Simulation summary

formula	space group	system	method	remark	result	experiment
AgAuHf	-	film, in (110) orientation,, about 8 Å thick	HSE06 hybrid DFT	-	work function 4.44 eV	-
Ga2Mo2C	#194	Si_Mo, 1 in 16	r2SCAN meta-GGA	-	density of states within about 0.4 eV of the Fermi level 0.419 states/eV per atom	-
IrCoCuAl	-	(110) film, about 8 Å thick, with Ga for the outermost Al	DFT (PBEsol)	-	calculated band gap 0.00 eV	-
InAu2Y (10-10) surface	#194	12.2 Å film	DFT-LDA	doubtful: it includes the strain energy of another functional's geometry	surface energy 1.71 J/m²	-
niobium(IV) sulfide	#166	-	DFT-LDA	doubtful: it includes the strain energy of another functional's geometry	formation energy -1.19 eV per atom	NbS2 (phase not stated): formation enthalpy -356 kJ/mol, or -1.23 eV/atom (298.15 K)
AlMn2Mo	-	film, in (110) orientation,, about 8 Å thick	DFT (PBEsol)	-	work function 4.82 eV	-
SnReW	#139	-	r2SCAN meta-GGA	-	lattice constant a 3.155 Å; lattice constant c 21.95 Å; density 14.86 g/cm³; mean distance to the nearest neighbour 2.736 Å; mean distance from Re to its 13 nearest neighbours 2.909 Å	-
D022 Ni3W	-	-	MEAM (force field)	-	bulk modulus 318 GPa	-